Computed values

crystal & space group & functional & remark & result \\
\hline
Ba2AuAs3 & Fmmm & r2SCAN+rVV10 & - & formation energy -0.96 eV atom⁻¹ \\
Ti₂MnPt₂CuGa₂ & #115 & r2SCAN+SOC & - & magnetocrystalline anisotropy constant 1.23 MJ/m³; magnetocrystalline anisotropy (MCA) 0.89 meV per magnetic atom \\
Sr₂RhAgN & #123 & DFT (r2SCAN) & - & 4d-projected electron count per Rh site in the occupied bands 8.1; occupied Rh 4d band center relative to the Fermi level -2.67 eV; 4d-projected electron count per Ag site in the occupied bands 9.9; occupied Ag 4d band center relative to the Fermi level -5.00 eV; 2p-projected electron count per N site in the occupied bands 4.3; occupied N 2p band center relative to the Fermi level -4.27 eV \\
Bi₃O₂(PO₄)₂ & #2 & DFT (r2SCAN) & - & C45 0.6 GPa; C46 5.9 GPa; C56 -2.0 GPa \\
Pd₆BiSb & #123 & DFT (r2SCAN) & - & product of resistivity and electron mean free path along the least favourable axis 12.7 ×10⁻¹⁶ Ω m² \\
Mg₂NiGe & #194 & DFT (r2SCAN) & - & unscreened free-carrier plasma energy ħω_p 4.68 eV; smallest eigenvalue of the unscreened plasma frequency tensor 3.04 eV; lowest bulk plasmon energy 15.05 eV; percentage of solar radiation absorbed by an opaque slab 46 %; visible light transmittance of a 10 nm film 22 %; hyperbolic window width 0.16 eV \\
AgCuFeO₄ & #12 & r2SCAN+U & - & C44 14.4 GPa; C55 32.9 GPa; C66 27.7 GPa; C15 -0.8 GPa; C25 11.3 GPa; C35 -9.7 GPa \\
K₂PbP₂O₇ & #2 & DFT (r2SCAN) & - & 3p-projected electron count per P site in the occupied bands 1.1; occupied P 3p band centre relative to the VBM -5.08 eV; 2p-projected electron count per O site in the occupied bands 5.1; occupied O 2p band centre relative to the VBM -2.74 eV \\
NH₄N₂SO₂F₅ & #11 & r2SCAN+rVV10 & - & electron DOS effective mass 5.8 m_0; NC (300 K) 3.5e+20 cm⁻³; splitting between the lowest and second-lowest conduction bands 0.00 eV; mh 39 m_0; density-of-states mass md* for holes 27 m_0; valence-band effective DOS at 300 K 3.6e+21 cm⁻³ \\
Na₆MnF₁₂ & #2 & r2SCAN+U shifted to the HSE06 gap & - & n∞ 1.64; electronic dielectric constant 2.68; refractive index at a wavelength of 589 nm 2.07; birefringence Δn at long wavelengths 0.503; birefringence (λ = 589 nm) 1.411; direct absorption edge (α = 1 μm⁻¹) 2.18 eV \\
Y₃CoIn₃Ge₂ & #189 & DFT (r2SCAN) & - & formation energy -0.66 eV atom⁻¹ \\
Na2BiMoF8 & P2/m & r2SCAN+U shifted to the HSE06 gap & - & computed absorption onset relative to the band gap 2.04 eV; direct absorption edge (α = 10 μm⁻¹) 5.03 eV; α_dir(589 nm) 0.00 per μm; limiting efficiency of a 0.5-micrometre-thick solar cell based on the direct absorption spectrum 0.6 % \\
K₃Ho₃NpS₈ & #166 & hybrid DFT (HSE06) & 4f levels left out & computed band gap 2.98 eV \\
CrFe2Co & P4/mmm & DFT (r2SCAN) & - & Im ε_inter at ħω = 3 eV 20; Im ε_inter at ħω = 5 eV 7.4 \\
Hf₃V₈Al & #160 & DFT (r2SCAN) & - & V–V nearest-neighbor distance 2.53 Å; first-neighbor distance r(Hf–V) 3.02 Å; first-neighbor distance r(V–Al) 3.02 Å \\
Y2MgIrO6 & R3 & r2SCAN shifted to the HSE06 gap & - & n∞ 2.27; electronic dielectric constant 5.14; refractive index at a wavelength of 589 nm 1.94; birefringence Δn at long wavelengths 0.233; birefringence (λ = 589 nm) 1.242; direct absorption edge (α = 1 μm⁻¹) 1.57 eV \\
TlScGeSe₃ & #11 & r2SCAN+rVV10 & - & electron effective mass along b 0.30 m_0; electron effective mass in a direction tilted 2 degrees from the perpendicular to the ab plane 1.6 m_0; effective mass of electrons at an angle of 2° to the crystallographic a axis 1.9 m_0 \\
CeCdBi₂ & #139 & hybrid DFT (HSE06) & - & computed band gap 0.00 eV \\
SrH₂BrF₈ & #2 & r2SCAN shifted to the HSE06 gap & - & n∞ 1.66; electronic dielectric constant 2.75; refractive index at a wavelength of 589 nm 1.80; birefringence Δn at long wavelengths 0.151; birefringence (λ = 589 nm) 0.226; direct absorption edge (α = 1 μm⁻¹) 2.26 eV \\
Y₄AlSe₃ & #221 & DFT (r2SCAN) & - & Im ε_inter at ħω = 3 eV 5.9; Im ε_inter at ħω = 5 eV 7.9 \\
MnTi₃S₈ & #166 & r2SCAN+rVV10 & - & atomic volume 19.5 Å^3/atom \\
Gd(HF)(BF₄)₂F & #11 & r2SCAN shifted to the HSE06 gap & - & n∞ 1.38; electronic dielectric constant 1.91; refractive index at a wavelength of 589 nm 1.39; birefringence Δn at long wavelengths 0.008; birefringence (λ = 589 nm) 0.008; V-number 150 \\
AgMn₂Se₄ & #227 & DFT (r2SCAN) & - & μ0M 0.52 T; spin polarization ratio at the Fermi level 100 % \\
Pd₂Ga₃ & #164 & DFT (r2SCAN) & - & average Bader charge of Pd -0.73 e; average Bader charge of Ga 0.49 e \\